DFT results

- B₄P₃N (Imm2): r2SCAN+rVV10 (remark: doubtful: the cell and its end members may not have kept one structure) ΔE_mix vs. Fmm2 BN and Fmm2 BP 188.1 meV atom⁻¹
- Ag₅Pd₇ (Pmm2), neutral missing Ag atom (next to 5 Ag and 7 Pd), palladium-rich, 36 atoms/cell: DFT-PBEsol formation energy 1.38 eV
- AlCuCa (100) surface (I4/mmm), 8.6 Å slab: DFT-PBEsol (remark: doubtful) DOS within ~0.2 eV of EF 0.488 states/eV per atom
- Ga₂Cd₂ZnLa₂ (Cm): SevenNet-0 (machine-learned potential) bulk modulus K 57 GPa
- Ga₂Co (001) surface (Cmcm), 17.2 Å slab: DFT (r2SCAN) work function 4.28 eV
- Cu3Ag (C2/m): DFT (r2SCAN) (remark: doubtful: the k-mesh, or the interpolation on it, may be too coarse) DOS within ~0.4 eV of EF 0.291 states/eV per atom
- Cr₂W₃N₅ (P6̄m2), neutral missing W atom (site 1 of 2), 40-atom supercell: hybrid DFT (HSE06) DOS within ~0.4 eV of EF 0.423 states/eV per atom
- Ba2PdCu3Sb4 (P-4m2), neutral Cu vacancy (4-fold site), 30-atom cell, from the pure elements: hybrid DFT (HSE06) (remark: doubtful: it includes the strain energy of another functional's geometry) formation energy 0.60 eV
- Sr2RhPtN (P4/mmm): hybrid DFT (HSE06) bulk modulus K 79 GPa
- Ge₉Si₅ (Cm), neutral missing Ge atom (site 1 of 9), silicon-rich, 42 atoms/cell: PET-OMat-S (machine-learned potential) formation energy 2.51 eV
- Cu₂Ag₃ (I4/mmm), Li atom occupying a Cu lattice site, 1 out of 10: DFT-PBEsol (remark: doubtful) DOS within ~0.4 eV of EF 0.255 states/eV per atom
- In8P3As5 (P3m1), Hg substituting for In (site 3 of 8), 1 in 24: DFT (r2SCAN) theoretical energy separation between the highest filled and lowest empty states 0.000 eV
- La₄AsPTe₂ (Pmm2): hybrid DFT (HSE06) theoretical E_gap 0.00 eV
- SnCdO₃ (010) surface (P2₁/m), 8.1 Å slab: DFT (LDA) (remark: doubtful: it includes the strain energy of another functional's geometry) surface formation energy 1.43 J/m2
- ordered GaP₀.₆₂₅As₀.₃₇₅ (P3m1), Zn atom occupying a Ga lattice site (site 2 of 8), 1 out of 24: DFT-PBEsol theoretical widest band gap in the vicinity of the Fermi level 0.811 eV, theoretical energy separation between the highest filled and lowest empty states 0.000 eV
- Ni₂YbSi₂ (I4/mmm): DFT-PBEsol (remark: doubtful: the average over energy may be far from the value at the Fermi level itself, and can even change the other way) DOS within ~0.4 eV of EF 2.489 states/eV per atom